Calculated properties

## CoGd3 [Pnma, no. 62]
r2SCAN results
calculated band gap Eg: 0.0 eV

## IrY3O6 [P2_1/c, no. 14]
HSE06 results
magnetic moment per atom: 0.0 Bohr magnetons per atom

## Be3Cd2Se4S [P1, no. 1], (1 1 0) face
r²SCAN+rVV10 results
specific surface energy: 0.5 J/m²

## WLa6O12 [R-3, no. 148]
r2SCAN results
crystallographic density Dx: 6.60 g/cc
energy relative to the most stable decomposition products: -15 meV per atom
cohesive energy of the solid: 6.95 eV per atom

## Mg32TeSe25S6 [R3m]
r2SCAN results
atomic volume: 20 Å³/atom

## barium platinate [C2/m, no. 12]
r2SCAN results
atomic volume: 15 Å³/atom

## FeAlV2O8 [C2/m]
r²SCAN+U results
E_form: -2.4 eV per atom

## wurtzite gallium arsenide [P6_3mc, no. 186]
r2SCAN results
r2SCAN electronic dielectric constant: 11.09
expt.: GaAs (F-43m): electronic permittivity 10.9 (used at 9-11 um)

## Sn2AuSe4 [R-3m, no. 166]
r²SCAN+rVV10 results
crystallographic density Dx: 6.59 g/cc
energy relative to the most stable decomposition products: 115 meV per atom
cohesive energy of the solid: 3.34 eV per atom
total density of states (TDOS) at EF: 0.37 per eV per atom

## Ga2FeMn [P4/mmm, no. 123]
r2SCAN results
E_form: -0.2 eV per atom

## Ir2Ba5O12 [R-3m, no. 166]
HSE06 results
calculated direct gap Eg^dir: 1.10 eV

## In3AsSe3 [Cm, no. 8], (0 1 0) face
r2SCAN results
IP: 5.5 eV

## Ti2Au2AgLiO6 [Cmcm, no. 63]
r2SCAN results
bulk modulus B0: 130 GPa

## Sn(AsO4)(OH)·H2O [P-1, no. 2]
r2SCAN results
bulk modulus B0: 48 GPa

## Cr3MoGe4 [R3, no. 146]
PBEsol results
magnetic moment per atom: 0.4 Bohr magnetons per atom

## titanium dioxide-B
HSE06 results
calculated band gap Eg: 4.4 eV
expt.: band gap 3.0 eV (TiO2 (B), n-type)